Computed values

trigonal FePtSbO$_6$ (P$\bar{3}$1c), at 600 kelvin
functional: r2SCAN+U
median mean free path of heat carriers: 20 nm
median speed of heat-carrying phonons: 3.0 km/s
median lifetime of the phonons responsible for heat conduction: 6.0 ps